Simulation summary

1. GaAlSSe₂ [No. 9]: r²SCAN me* 0.27 m0
2. LiBaAlF₆ [No. 149]: r²SCAN length of lattice vector a 5.120 Å, lattice parameter c 5.497 Å, ρ 3.795 g/cc, mean nearest-neighbor separation 1.923 Å, shortest interatomic distance 1.814 Å
3. In5PAs4 [Imm2]: PET-MAD-S 1.6 (machine-learned potential) atomic volume 27.9 Å³/atom
4. Cr₄BiSe₈ [No. 166], neutral V_Cr (site 1 of 2), calculated in a cell of 26 atoms: PBEsol+DMFT maximum PM-phase persistent d-shell moment 3.182 Bohr magnetons, maximum equal-time d-shell moment 3.423 Bohr magnetons